Simulation summary

When a free-standing (011) film of 8 cation layers cut from polar orthorhombic (Pca21) ZrO2 (polar axis c, 1×2 cell, with 1 × (OH⁻ added on the positive face and H⁺ added on the negative face) per 76 Å² cell) is calculated with r2SCAN on r2SCAN+rVV10 geometries (remark: not checked against measurements; includes the effect of the field from its faces' net charge; rough, as the bare film leaves this phase), the energy change from the bare film (per pair of charges put on the faces, taking up H2O, negative if favorable) is 0.427 eV.

When a free-standing (011) film of 8 cation layers cut from polar orthorhombic (Pca21) HfO2 (polar axis c, with 2 × (OH⁻ added on the positive face and H⁺ added on the negative face) per 37 Å² cell) is calculated with one-shot HSE06 on r2SCAN+rVV10 orbitals and geometries (remark: not checked against measurements; includes the effect of the field from its faces' net charge; it may have no barrier to the lower form; rough, as the bare film leaves this phase; only metastable), the energy change from the bare film (per pair of charges put on the faces, taking up H2O, negative if favorable) is -0.448 eV.

We ran PBEsol on r2SCAN+rVV10 geometries on a free-standing (011) slab of polar orthorhombic (Pca21) Hf0.5Zr0.5O2 with 8 cation layers (polar axis c, Hf and Zr in alternate planes, 1×2 cell, with 1 × (O²⁻ added on the positive face and O²⁻ taken off on the negative face) per 75 Å² cell) (remark: not checked against measurements; rough, as the bare film leaves this phase) and found that its energy change from the bare film (per pair of charges put on the faces, negative if favorable) is 2.502 eV.